When an O atom (neighbours Ga at 1.83 Å (which has 5 O), Ga at 1.89 Å (4 O), Ga at 1.99 Å (6 O)) in a-InGaO (In:Ga = 1:5) (pristine structure from quench run 2, 1 eV line broadening, absolute energy scale set by the measured peak of ZnO) is calculated with r2SCAN with half a core hole (remark: not checked against measurements; a learned potential made the glass), the oxygen K-edge photoabsorption cross section at peak 1 of 2 is 1.22 Mb and the absolute height of the 2nd of 2 peaks in the oxygen K-edge absorption spectrum is 0.90 Mb.
We ran LAK on r2SCAN geometries on an In atom (bonded to 5 O; to 6 O without the defect; 2.58 Å from the defect) at an O vacancy (charge 0; the missing O was bonded to 4 In; nearest metals In at 1.9 Å, In at 2.3 Å, In at 2.6 Å, In at 2.6 Å and In at 2.8 Å) in amorphous mixed oxide of indium, gallium and zinc in the atomic proportions 3:1:1 (remark: such values missed their lab check, which had only other elements; a learned potential made the glass; it may ionize in a larger cell) and found that its C_Q(¹¹⁵In) is -255 MHz.
When the etch step (*C)3Si(OH) + H2O(g) → (*C)2Si(OH)2 + *CH (H2O breaking the Si-C back bond) on 4H-SiC(0001):H (1 H per top Si) (simulation cell of 0.98 nm²) is calculated with r2SCAN+rVV10 (remark: not checked against measurements; on the hexagonally stacked one of this polytype's two terraces), the pre-reaction adsorption energy (negative = favorable) is -0.39 eV and the ΔE_rxn from isolated reactants to product is 1.33 eV.
We ran ωB97M-V//ωB97X-D3(BJ) on gaseous Cr(CO)4(NMe3) (name: tetracarbonyl(trimethylamine)chromium) (remark: not checked against measurements) and found that its vertical electron affinity is 0.65 eV, its adiabatic electron affinity (EA_a) is 0.98 eV and its first VDE of the corresponding monoanion is 1.40 eV.
When an In atom (neighbours O at 2.14, 2.15, 2.21, 2.21, 2.30 and 2.40 Å; nearest metal Ga at 3.14 Å; 4.56 Å from the defect) at an O vacancy holding one H (charge 0; as H on metal; the missing O was bonded to 2 Ga and 1 Zn; nearest metals Zn at 1.8 Å, Ga at 2.0 Å, Ga at 2.8 Å, Ga at 3.7 Å and Ga at 4.0 Å) in amorphous InGaZnO4 of low density (5.24 g/cm³) is calculated with HSE06 on r2SCAN geometries (remark: not checked against measurements; a learned potential made the glass; this method's Ga and In couplings were 30 to 70% too small in two measured radicals; the isotropic part lacks core polarization; this form is never the stable one in HSE06), the isotropic part of the ¹¹⁵In hyperfine tensor is 99.0 MHz, the ¹¹⁵In HFCC (smallest-magnitude principal component) is 96.0 MHz, the intermediate-magnitude principal value of the ¹¹⁵In hyperfine tensor is 97.0 MHz and the principal ¹¹⁵In hyperfine coupling constant of greatest magnitude is 104 MHz.
We ran HISS on an O vacancy near the interface of orthorhombic HfO2(100) on amorphous Al2O3 (0.1 Å into the orthorhombic HfO2 from interface 2, at a site bonded to 1 Al + 2 Hf) (remark: one site in one model; the same calculation in HSE06 missed its lab check) and found that its thermodynamic transition level (+2/0) with respect to the valence band maximum of orthorhombic HfO2 is 5.00 eV.
When the reaction Pt(CH3)3(Cp)* → Pt(CH3)2(Cp)* + CH3* on Si-terminated PtSi(011) (axes b < a < c) precovered with 2.5 H per nm² (1.58 nm² cell) is calculated with harmonic transition-state theory on rev-vdW-DF2 (remark: this method missed its lab check on clean surfaces' barriers; any barrier to entering the layer is left out; only an estimate, as no saddle converged; may be too fast, as any rise to the separated fragments isn't counted), the log10(reaction probability per collision from the gas) at 300 °C, site blocking by the layer ignored is -2.5.
We ran DD-RSH-CAM on Ce_Be in alpha-beryllia (remark: less sure for a partly filled d or f shell; the host's gap may be too wide; not checked against measurements) and found that its ε(+/2+) − E_v is 4.22 eV, its E_c − ε(+/2+) is 7.45 eV, its ε(0/+) − E_v is 9.00 eV, its E_c − ε(0/+) is 2.66 eV, its ε(3−/2−) − E_v is 10.35 eV and its E_c − ε(3−/2−) is 1.31 eV.
When fluorine hopping between interstitial positions in tetragonal moly disilicide (I4/mmm) (highest-D direction, (001) in-plane, exposed to HF and H2 each at 1 bar, Henrian behavior and no compound precipitation assumed) is calculated with r2SCAN + harmonic transition-state theory (remark: not checked against measurements), the log10 permeability in atoms/(m·s) at 100 °C is -58.8, the log10 permeability in atoms/(m·s) at 400 °C is -24.6 and the log10 permeability in atoms/(m·s) at 800 °C is -8.7.
We ran PBEsol on r2SCAN geometries on one impact of a neutral 15 eV Ar atom on clean (100) surface of germanium with buckled dimers in a p(2×2) arrangement (θ_i = 0°, aim point 0.1 Å off the centre of the largest gap between the top atoms, impact parameters 1.88 Å to Ge (1.6 Å below the top) and 0.26 Å to Ge (3.0 Å below the top), T = 0 K, at the instant of maximum force on the projectile) (remark: not checked against measurements; one trajectory, not a mean) and found that its potential energy relative to the slab at rest and the projectile at infinity is 9.94 eV.
We ran LDA + Kubo-Greenwood on PBEsol geometries on randomly placed S atoms on Al sites in CuAl2 (I4/mcm) (11.9 per 100 lattice sites, or 18% of the Al sites, atoms at rest, averaged over directions) (remark: the lattice partly rebuilt itself on relaxing) and found that its ρ_res is 103 μΩ·cm and its residual resistivity per unit defect concentration is 8.7 μΩ cm per % of sites.
When the reaction O-Si(SiCl3)Cl2* + NH3 → O-SiCl2(NH2)* + SiHCl3 (co-reactant's ligand exchange; following O-H* + Si2Cl6 → O-Si(SiCl3)Cl2* + HCl; the grafted Si is bonded to one O of the surface; SiCl3 = trichlorosilyl) on (101)-oriented alpha-cristobalite SiO2 with a silanol number of 4.9 OH/nm2 (all single silanols) (in-plane supercell area of 1.63 nm²) is calculated with r2SCAN+rVV10, the saddle-point distance R(H···Si) of the bond formed in the reaction is 3.09 angstrom, the saddle-point distance R(Si···N) of the bond formed in the reaction is 1.85 angstrom, the TS bond length of the scissile N-H bond is 1.03 angstrom and the Si-Si distance at the transition state (a bond that the reaction breaks) is 3.17 Å.
We ran LAK on r2SCAN geometries on substitutionally Ce-doped Zn2SnO4 (P4122) (12.5% of Zn sites, 3.1×10²¹ cm⁻³) (dopants: neutral and periodic, site neighbors: 4 O, lattice: undoped r2SCAN, SOC: off) (remark: the same calculation in HSE06 missed its lab check) and found that its Burstein–Moss shift ΔE_BM (undoped host, rigid bands, same electron concentration) is 1.902 eV, its optical effective mass of the undoped host in the rigid-band approximation at the same electron concentration is 0.575 m₀ and its bare plasma frequency ω_p of the pristine host under rigid-band n-type doping to the same carrier density is 2.72 eV.
When Cu on Ti's site in anatase TiO2 (I41/amd) (net spin 2 μB at charge -1 and 1 μB at charge -2) is calculated with r²SCAN (remark: the carrier changes its orbital on the way; the host also self-traps holes; from an extrapolated curve; such barriers missed their lab check, and real ones can be far lower), the classical hole capture barrier at charge -2 from the configuration coordinate diagram is 0.07 eV.
When perovskite BaZrO3 with 2 Sc for Zr and 1 O vacancy in 8 formula units (lowest arrangement found, stress-free, space group P4/mmm) is calculated with DD-PBE0 on r2SCAN+rVV10 geometries (remark: not checked against measurements; its symmetry isn't settled), the calculated bandgap energy is 4.63 eV.
When the band of the O-H stretch of OH bonded to Hf (one mode per cell) at the reacting site before the step O-H* + Si(nPr)Cl3 → O-Si(nPr)Cl2* + HCl on hydroxylated (-111)-oriented monoclinic HfO2 surface with 2.3 × 10¹⁴ terminal and 2.3 × 10¹⁴ bridging OH per cm² (in-plane cell area of 1.3 nm²) is calculated with GGA-PBEsol (remark: not checked against measurements; rough, from few k-points), the IR band intensity per simulation cell (sum over both field directions parallel to the surface) is 9.9 km/mol.
When monoclinic HfO2, space group P21/c, doped with gadolinium (6.25% of cation sites) and containing 1.56% compensating oxygen vacancies (polar-phase (001) in-plane lattice, ε_∥ = +2%, this phase in its lowest-energy epitaxial orientation, single quasirandom Hf30Gd2O63 supercell) is calculated with r2SCAN+rVV10, the mean bond distance of Gd to its bonded neighbours is 2.291 angstrom.
When a shorted capacitor of tetragonal (P4mm) PbZr0.5Ti0.5O3 (001) between Ir-ended IrAl(001) electrodes (16 cation planes thick, ending in (Zr,Ti)O2 below and PbO above, ordered alloy, CsCl-type IrAl strained to fit the film, abrupt single-domain model, at the top electrode) is calculated with LDA on r2SCAN+rVV10 geometries (remark: the same calculation in r2SCAN+rVV10 missed its lab check; the electrode is strained by up to 5.7%; sensitive to the k-mesh; carriers spilled into the film in r2SCAN+rVV10, so barriers and fields reflect a pinned band edge, not the interface; includes any change in the interface's bonding), the change in electron Schottky barrier height on polarization reversal (P away from minus toward the electrode) is 0.21 eV.
We ran GGA-PBEsol on polar orthorhombic (Pca21) Hf0.5Zr0.5O2 with Y on 6.25% of the cation sites and P on 6.25% of the cation sites (no applied stress, one SQS realization with cell contents Hf14Zr14Y2P2O64) (remark: not checked against measurements) and found that its a-axis lattice constant is 5.283 angstrom, its lattice parameter b is 5.045 angstrom and its unit-cell dimension along the c axis is 5.084 angstrom.
When a surface Ni atom (bonded to 4 Si, and to Zr of the adsorbate; level with the adsorbate-free surface's top heavy atom) beside intact adsorbed ZrCp(NMe2)3 on NiSi(010) (clean surface, Pnma indexing, b = shortest axis) (adsorbed at an areal density of 0.44/nm²) is calculated with r2SCAN+rVV10 (remark: the thin slab distorts; the surface is metastable, as it has a lower form; partly dissociated, with a bond stretched by over 18%), the distance from Ni to its nearest bonded Si neighbour is 2.22 angstrom, the maximum Ni–Si bond length is 2.36 angstrom and the bond length between surface Ni and adsorbate Zr is 3.22 angstrom.
We ran HSE on Ti on Mo's site next to interstitial H in 2H-MoS2 (P63/mmc) (2H polytype, at the measured lattice, charge -1, Cs symmetry) (remark: the structure may be metastable in r2SCAN) and found that its H-S bond distance at the defect site is 1.351 angstrom.
We ran LAK ΔSCF on r2SCAN geometries on an N atom (bonded to 5 Ti at 1.95 to 2.42 Å; 2.9 Å from the defect's centre; 0.3 Å into the electrode from the electrode's outer plane) at O on N's site (0.3 Å into the electrode from the electrode's outer plane) in a stack of TiN(001)/m-HfO2(010)/TiN(001) stack with 7.5 extra O atoms per nm² (remark: atoms' shifts narrowly missed their lab check; one small model of the interface) and found that its Fermi-level-referenced N 1s binding energy (calibrated with one measured line) is 396.02 eV and its N 1s XPS peak shift on the binding-energy scale, measured from the mean position inside the defect-free electrode is -0.98 eV.
When Ga–O bond cleavage in GaCl2(H2O)-OGa(OH)2(H2O) (a cluster model of Ga2O3) by HF2⁻ in aqueous solution (3 extra explicit H2O, [etchant] = 1 M, incoming ligand coordinates to the metal first) is calculated with ωB97M-V/C-PCM//B3LYP-D4 (remark: this method missed its lab check; another path, with a much lower barrier, may be taken instead; the metal has fewer neighbors than in many solids, so may react far more easily than its film; the metal may hold too few waters; ωB97M-V's barriers on metals are below measured ones; forms with a further bridge, which can be much lower, were left out), the Gibbs free energy barrier at 25 °C (largest rise from the reactants or any preceding minimum) is 43.7 kJ/mol and the log10 of the reaction rate per bond in 1/s from the Eyring equation at 25 °C with 1 M etchant is 5.1.
When the reaction CH3CH2OH* → CH2CH2OH* + H* on Ru(0001) precovered with 2.9 TMM per nm² (1.02 nm² cell, tmm: trimethylenemethane) is calculated with harmonic transition-state theory on RPBE//rev-vdW-DF2, the log10 k_fwd (s⁻¹) at 200 °C is -17.9, the log10 k_fwd (s⁻¹) at 300 °C is -13.0, the log10 k_fwd (s⁻¹) at 400 °C is -9.5, the log10 of the reverse rate coefficient in s⁻¹ per surface site at 300 °C, for unit coverages of the reacting species is 6.1 and the log10(reaction probability per collision from the gas) at 300 °C, site blocking by the layer ignored is -29.6.